DFT-LDA predicts that Ca and Zr co-doped wurtzite GaN (16.7% and 16.7% of cation sites, respectively) (zero stress, one Ga32Ca8Zr8N48 special quasirandom structure (SQS)) (remark: not checked against measurements) has an electromechanical coupling kt² of 8.6 %. r2SCAN meta-GGA gives As substituting for Si at the Σ5 (310)[001] symmetric tilt grain boundary in diamond-cubic Si (substituting for Si 1.0 Å from the boundary plane, charge 0, one solute atom per 0.94 nm²) (remark: not checked against measurements; a carrier is delocalized, so it depends on the cell's size) a segregation energy from a substitutional site in bulk Si (negative if bound) of -0.04 eV. PBE0-D3(BJ)//ωB97X-D3(BJ) predicts that the gas-phase ion-pair formation e⁻ + Ti(NHMe)4 → Ti(NHMe)3⁺ + NHMe⁻ + e⁻ (remark: not checked against measurements) has a thermochemical threshold energy at 0 K of 8.89 eV. RPBE on rescaled r2SCAN geometries predicts that a free-standing (111) slab, 0.48 nm thick, of tantalum (Ta) (space group Im-3m) (5 monolayers, 300 K, transport along [10-1]) (remark: not checked against measurements; functionals differ widely on its moments) has a ballistic conductance per width (Fermi level shifted by -0.2 eV) of 4.73 G₀/nm, a ballistic conductance per width (Fermi level shifted by -0.1 eV) of 4.11 G₀/nm, a ballistic conductance per width (Fermi level shifted by +0.1 eV) of 4.95 G₀/nm and a ballistic conductance per width (Fermi level shifted by +0.2 eV) of 4.81 G₀/nm. rev-vdW-DF2 with HSE06 band edges predicts that a N interstitial defect in β-molybdenum disilicide (μi = μi(pure element) for every species) (remark: an unsure finite-size correction; a lower state may be missing; not checked against measurements) has a formation energy with Fermi level in mid gap of 2.56 eV and a most stable charge with Fermi level in mid gap of -1 e. r2SCAN meta-GGA gives an In atom (bonded to 5 O; 3.20 Å from the defect) at interstitial H (charge -1; as H on metal; nearest metals Ga at 1.6 Å, Zn at 2.0 Å, Ga at 2.6 Å, Zn at 3.1 Å and In at 3.2 Å) in InGaZnO4 in a low-density amorphous state at 5.53 g/cm³ (remark: not checked against measurements; a learned potential made the glass; usually not the lowest form at this charge; without the cell's charged background, about 0.2 eV higher per unit of positive charge; with the core hole its sign may differ) an initial-state In 1s binding-energy shift (relative to its element's mean in the defect-free film) of -0.21 eV and an initial-state In 1s binding-energy shift (relative to the same atom without the defect) of 0.04 eV. r2SCAN + one-dimensional multiphonon theory with HSE06 coupling predicts that the complex formed by a substitutional Ge impurity at the Ga site and a H interstitial defect in gallium nitride (GaN) (N↑ − N↓ equivalent to 0 μB at q = +2 and 1 μB at q = +1, higher-lying local minimum at q = +2) (remark: one charge is never the lowest (negative U); the pair isn't bound at some charges; other routes probably dominate; such values missed their lab check badly, and real capture can be far faster) has a direct multiphonon capture cross-section at 300 K (hole capture at charge +1) of 2.5e-22 cm². CCSD(T)//ωB97X-D3(BJ) predicts that gaseous Al(iBu)Cl2 (name: dichloro(isobutyl)aluminium) (remark: not checked against measurements) has an adiabatic electron affinity of 0.87 eV and an anion vertical detachment energy of 1.94 eV. DD-PBE0 predicts that an interstitial H2O (molecular or as 2 OH) in a-In-Ga-Zn-O with In:Ga:Zn = 1:2:1 (at a site beside a void where it rests at charge 0 as two hydroxyls, with O bonded to Ga at 1.83 Å, In at 2.09 Å, and O bonded to In at 2.13 Å, In at 2.28 Å, Fermi level at the conduction band minimum, against water vapour) (remark: a learned potential made the glass; not checked against measurements, and a related check on crystals missed; without dispersion; one site in one model) has a formation energy (charge 0) of -0.98 eV. HSE06 hybrid DFT gives a substitutional Se impurity at the O site in corundum (alumina) (N↑ − N↓ equivalent to 1 μB at q = +3 and 0 μB at q = +2, higher-lying local minimum at q = +3) (remark: one charge is never the lowest (negative U); such values missed their lab check) a relaxation energy (charge +3, from the geometry of charge +2) of 1.25 eV, a Huang Rhys factor (charge +3, from the geometry of charge +2) of 27, an effective phonon energy (charge +3, along the +3/+2 configuration coordinate) of 36 meV, a relaxation energy (charge +2, from the geometry of charge +3) of 1.54 eV, a Huang Rhys factor (charge +2, from the geometry of charge +3) of 32 and an effective phonon energy (charge +2, along the +3/+2 configuration coordinate) of 40 meV. GGA-PBEsol predicts that Rh self-diffusion along the Σ3 (112)[1-10] symmetric tilt grain boundary in fcc Rh (remark: the same calculation in r2SCAN missed its lab check) has a formation energy of the Rh vacancy of 1.73 eV and a formation energy of the Rh self-interstitial of 3.08 eV. a collision-limit estimate on CCSD(T)//PBE0-D3(BJ) with Lindemann falloff gives the gas-phase reaction TiI4 → TiI3 + I (remark: not checked against measurements) a log10 of an upper bound on the rate constant in s⁻¹ (300 °C, in 100 Pa of N2) of -7.2. ωB97X-D3(BJ) predicts that gaseous GeH(NH2) (name: amidohydridogermanium) has a Ge-H distance (center to ligand) of 1.595 Å, a Ge-N distance of 1.814 Å and a H-Ge-N angle of 93 degrees. BEEF-vdW on rescaled rev-vdW-DF2 geometries predicts that O substituting for one Si atom at a depth of 0.3 Å in Ni/Si-terminated NiSi(111) (b < a < c setting, O relaxes off-site) (remark: the same calculation in rev-vdW-DF2 missed its lab check on pure metals; reference state: a whole plane shifted sideways, so it may depend on the slab's size) has a segregation energy (from the like site 4.9 Å deep, negative if this site is favored) of -2.70 eV. ωB97M-V//ωB97X-D3(BJ) gives the gas-phase dissociation As(SiMe3)Cl2⁻ → As(SiMe3)Cl⁻ + Cl (remark: not checked against measurements) a dissociation energy at 0 K of 3.12 eV. ωB97M(2)//PBE0-D3(BJ) gives the gas-phase reaction Co(iPr-amd)2 → Co(iPr-amd)(CH3) + CH3CH(CH3)NC(CH3)NCHCH3 (iPr-amd: N,N'-diisopropylacetamidinate) (remark: not checked against measurements) a reaction enthalpy at 298 K of 249.5 kJ/mol. r2SCAN+rVV10 predicts that the band of the Si-O stretch of OH bonded to Si (mixed with the bend of OH bonded to Si; motion of the slab's own bonds; 5 modes per cell) at the reacting site before the step O-H* + HfCl4 → O-HfCl3* + HCl on alpha-cristobalite SiO2 (101) surface carrying 4.9 × 10¹⁴ single silanols/cm² (in-plane cell area of 1.6 nm²) (remark: such values missed their lab check in r2SCAN+rVV10) has a harmonic wavenumber (intensity-weighted mean) of 917 cm-1 and a harmonic wavenumber with D in place of H of 880 cm-1. PBEsol ΔSCF on r2SCAN+rVV10 geometries predicts that a C atom (bonded to 2 H and 2 C) of intact adsorbed (2,4-dimethylpentadienyl)(ethylcyclopentadienyl)ruthenium on bare Mo(110) (coverage 0.89 per nm²) (remark: not checked against measurements; partly dissociated, with a bond stretched by over 18%; the hole is probably overscreened in this small cell; a charge-transfer final state, so the main line may lie higher) has a core-level C 1s binding-energy shift (relative to C bonded to 2 H and 2 C in gaseous Ru(EtCp)(dmpd), after adding the adsorbate-free surface's work function) of -0.07 eV. HSE06 hybrid DFT predicts that a Ga vacancy near the interface of Al2O3 on GaN(0001) (GaN side of interface 2, the N-face (000-1) of GaN facing Al2O3, 4.2 Å in, 4 N neighbours) (remark: one site in one model; the defect moves or rebonds away from this site; includes a wider rearrangement of the stack; not converged with the cell's size; an unsure charge correction; this method missed its lab check; includes rebonding) has a vertical level above valence band of GaN (charge +4 to +3) of 1.49 eV, a relaxation energy after the vertical transition (charge +4 to +3) of 1.24 eV, a vertical level above valence band of GaN (charge +3 to +4) of -0.56 eV, a relaxation energy after the vertical transition (charge +3 to +4) of 0.81 eV and a mass-weighted displacement ΔQ between the charge states (+4/+3) of 7.1 amu^½ Å. HSE06 on r2SCAN geometries predicts that an O atom (bonded to 2 Ga; 2.65 Å from the defect) at interstitial H (charge -1; as H on metal; nearest metals Ga at 1.5 Å, Ga at 1.9 Å, Ga at 3.1 Å, Ga at 3.6 Å and In at 3.8 Å) in amorphous 2:3:1 indium-gallium-zinc oxide (remark: such values missed their lab check; a learned potential made the glass; usually not the lowest form at this charge; includes a lasting rearrangement of the glass) has a quadrupole coupling C_Q of ¹⁷O of -5.46 MHz. PBEsol on HSE06 geometries predicts that a missing O atom in monoclinic hafnium oxide (space group P2_1/c) (charge +1, spin 1/2, on the O site with 3 Hf at a mean 2.08 Å, about C1 symmetry, nucleus: Hf with 6 O at 2.03 to 2.22 Å, with the most spin) has a net spin on the atom (in its Voronoi cell) of 0.247 electrons. r2SCAN meta-GGA predicts that an O atom (bonded to 1 In and 2 Ga; 3.28 Å from the defect) at an O vacancy (charge 0; the missing O was bonded to 2 In and 1 Ga; nearest metals In at 1.8 Å, In at 2.3 Å, Ga at 3.0 Å, Ga at 3.1 Å and Ga at 3.3 Å) in amorphous In-Ga oxide (In:Ga = 1:1) (remark: such values missed their lab check; a learned potential made the glass; the sign means little, as η is near 1) has a quadrupole coupling C_Q of ¹⁷O of 5.02 MHz and a field-gradient asymmetry η of 0.91. r2SCAN+rVV10 gives Ga adatom on a free-standing 1H-WS2 monolayer containing a single top-layer S vacancy (adatom arriving from the upper side, at its relaxed position) a Bader charge of Ga of 0.41 e, a Hirshfeld moment of Ga of 0.06 μB, a net spin moment of 1 μB and a shortest Ga-W distance of 3.17 Å. HSE06 (partly with r2SCAN force constants) + T-matrix and Boltzmann transport gives a substitutional Zn dopant in diamond (carbon) (-2 charge state, 1 × 10²⁰ defects per cm³, excluding phonon scattering by free carriers) (remark: the same calculation in r2SCAN missed its lab check on dopants that give free carriers; from a small supercell, whose images affect the defect strongly) a reduction of the lattice thermal conductivity at 300 K of 76 % and an added thermal resistivity at 300 K of 1.2 m K/kW.